Computed values

1. Ruddlesden-Popper Sr2SnO4 (I4/mmm), +1% biaxial strain in the (001) plane: DFT-PBEsol me* 0.35 m_0
2. Rb3CsCl3I (Pm-3m, no. 221), uniaxial [110] strain of -1%: DFT (LDA) me* 0.37 m_0
3. GaB5N6 (P-62m, no. 189): revTPSS (remark: doubtful) me* 1.01 m_0
4. ScAl2BN4 (P3m1, no. 156): DFT-PBE me* 0.79 m_0
5. Al4GeSiS10 (Pmn21, no. 31): DFT-PBE me* 0.40 m_0
6. BaSrZr2O6 (Pmm2), -3% uniaxial strain along [001]: DFT (LDA) me* 0.47 m_0
7. M'-YTaO4 (P2/c), -1% biaxial strain in the (010) plane: DFT (LDA) (remark: doubtful: the result may have an error that comes from the set-up or the analysis) me* 1.73 m_0
8. TiSiO4 (Cmmm, no. 65): DFT-PBE me* 0.84 m_0